formula & space group & system & theory & remark & result \\
\hline
TiMoReS6 & Cm & freestanding sheet, 2 layers & rVV10 & - & electron work function 5.64 eV \\
Sc4Li2AlGa3 & Amm2 & - & PET-OMAD-S (machine-learned potential) & - & VRH shear modulus G 34.65 GPa; VRH Young's modulus 87.39 GPa; maximum zone-centre vibrational frequency of the computational cell 412.7 1/cm; excess enthalpy over a mechanical mixture of P4/mbm Sc2LiGa2 and P4/mbm Sc2LiAl2 -0.065 meV/atom; ν (Hill average) 0.261; longitudinal sound speed in the polycrystalline material 5.342 km s⁻¹ \\
Li4Al3GaSe8 & I-4m2 & - & HSE12 & doubtful: it includes the strain energy of another functional's geometry & excess enthalpy over a mechanical mixture of P-4m2 LiGaSe2 and P-4m2 LiAlSe2 0.124 meV/atom \\
Sr3Ir2Ga4 & C2/m & La substitutional on Sr (La(Sr)) (15-fold site), 1 in 12 & HISS & - & D(E) averaged from about 0.4 eV below to about 0.4 eV above E_F 0.456 states/eV per atom \\
Lu4NiGa12 & Im-3m & Zr substitutional on Lu (Zr(Lu)), 1 in 8 & HSE06 & doubtful & ΔE_sub 0.40 eV \\
TiPt6Ga & P4/mmm & - & WC & - & D(E) averaged from about 0.4 eV below to about 0.4 eV above E_F 0.499 states/eV per atom \\
NbW2Mo3 & Cmmm & (010) surface plane, 4.7 Å film & PBEsol & - & D(E) averaged from about 0.2 eV below to about 0.2 eV above E_F 1.986 states/eV per atom \\
CrMoAs2 & Pmc21 & (010) surface plane, 12.5 Å film & r2SCAN+rVV10 & - & γ_surf 2.62 J/m2 \\
Hf4O & - & (010) surface slab, about 14 Å thick, with Zr for the outermost Hf & PBEsol & - & D(E) averaged from about 0.2 eV below to about 0.2 eV above E_F 0.820 states/eV per atom \\
CaCuO2 & Cmcm & (001) surface, 7.7 Å film & HSE06 & - & calculated E_g^dir 1.272 eV \\
MgCe & Pm-3m & - & BEEF-vdW & doubtful & net magnetic moment μ 0.42 Bohr magnetons per atom \\
YSb7 & Pm & far pair & r²SCAN & - & closest separation of the Y atom pair 4.349 Å \\